Au4CuGa(1 0 0) slab (Cmmm, No. 65), 8.3 Å film | vdW-DF3-opt2 (remark: doubtful: it includes the strain energy of another functional's geometry) | surface energy γ: 1.13 J m⁻²
Hg2Zn3Se4Te (R3m, No. 160), neutral V_{Zn} center (next to 4 Se), 40-atom cell | DFT-r2SCAN | average outward breathing displacement of the defect's nearest neighbours: -0.046 Å | maximum host-atom displacement: 0.158 Å
PdAu6In2 (C2/m, No. 12) | DFT-PBEsol | bulk elastic modulus: 150 GPa
TiTa4Mo5 (P4/mmm, No. 123) | r²SCAN+SOC (remark: doubtful: it includes the strain energy of another functional's geometry) | formation energy per atom: -0.16 eV/atom